Simulation summary

formula & symmetry & case & functional & remark & ²⁷Al isotropic hyperfine coupling constant [MHz] & ²⁷Al anisotropic hyperfine constant b (A∥ = a + 2b) [MHz] \\
\hline
wurtzite aluminum nitride & P6$_3$mc, #186 & Mo atom occupying an Al lattice site, charge 0, spin 1/2, about Cs symmetry, nucleus: Al with 4 N at 1.87 to 1.91 Å, 2.84 Å from the atom with the most spin, mean of 2 alike & r2SCAN on HSE06 geometries & the ground state is unsure; the isotropic part lacks core polarization & 18.8 & 0.86 \\